{"compound": "Bi2Sb4Se2Te7", "space_group": "Cm", "system": "-3% biaxial strain in the (100) plane", "method": "PBE+D3(BJ)", "longest distance from Sb to its first shell of neighbours [Å]": 3.204, "strain normal to the (100) plane [%]": 1.837}
{"compound": "InAg", "space_group": "P4/mmm", "system": "on the lattice of CuIn", "method": "DFT-PBE", "density of states within about 0.2 eV of the Fermi level [states/eV per atom]": 0.327, "mean Fermi velocity [10⁵ m/s]": 11.67}
{"compound": "Au", "space_group": "I4/mmm", "method": "EAM (force field)", "elastic constant C11 [GPa]": 151.8, "elastic constant C12 [GPa]": 167.5, "elastic constant C13 [GPa]": 151.0, "elastic constant C33 [GPa]": 167.7, "elastic constant C44 [GPa]": 43.05}
{"compound": "Zn4MgO5", "space_group": "I-4m2", "method": "DFT-PBE", "lattice constant a [Å]": 3.278, "lattice constant c [Å]": 22.98, "density [g/cm³]": 4.920, "mean distance to the nearest neighbour [Å]": 1.999, "shortest distance from Zn to its first shell of neighbours [Å]": 2.005, "longest distance from Zn to its first shell of neighbours [Å]": 2.009}
{"compound": "TaTiCN", "space_group": "R3m", "system": "at 2 GPa", "method": "DFT-PBE", "density of states within about 0.2 eV of the Fermi level [states/eV per atom]": 0.318, "mean Fermi velocity [10⁵ m/s]": 7.022}
{"compound": "Ge2Sc2Te5", "space_group": "P3m1", "method": "DFT (LDA)", "remark": "doubtful: it includes the strain energy of another functional's geometry", "energy relative to the P-3m1 order with 29% unlike pairs [meV/atom]": -8.377}
{"compound": "Ga3In2As5", "space_group": "R3m", "system": "+1.5% biaxial strain in the (0001) plane", "method": "DFT-PBEsol", "strain normal to the (0001) plane [%]": -0.785}
{"compound": "alpha-LiAlO2", "space_group": "R-3m", "system": "at 12 GPa", "method": "PBE+D3", "hole mass (harmonic mean over directions) [m_e]": 1.633}
{"compound": "MoWSe4", "space_group": "P-6m2", "system": "+0.8% biaxial strain in the (0001) plane", "method": "PET-OMat-S+D3(BJ) (machine-learned potential)", "energy relative to the unstrained cell [meV/atom]": 1.707, "mean in-plane stress, positive in tension [GPa]": 1.699}
{"compound": "Mo3WS8", "space_group": "P-6m2", "system": "+2% biaxial strain in the (0001) plane", "method": "PBE+D3(BJ)", "strain normal to the (0001) plane [%]": -0.660}
{"compound": "SrGeSe3", "space_group": "R32", "method": "DFT-PBEsol", "remark": "doubtful", "density of states within about 0.2 eV of the Fermi level [states/eV per atom]": 0.329}
{"compound": "Pt6GeSb", "space_group": "I4mm", "method": "PET-OMAD-S (machine-learned potential)", "elastic constant C44 [GPa]": 41.35, "Poisson's ratio (Hill average)": 0.415}